Simulation summary

compound	symmetry	system	functional	result
orthorhombic CuO2Sr	-	-	r2SCAN	elongation of the Wulff polyhedron 1.1; flatness of the minimum-surface-energy crystal shape 1.003; Wulff area ratio A_{hkl}/A_total for the dominant form 54 %; surface energy weighted by Wulff facet area fractions 0.79 J/m^2; 5 nm particle formation energy -1.844 eV/atom; Wadell sphericity of the Wulff polyhedron 0.87
trigonal Bi4PbTe7	P-3m1, trigonal	(10-13) surface plane	r²SCAN+rVV10	surface energy 0.5 J/m^2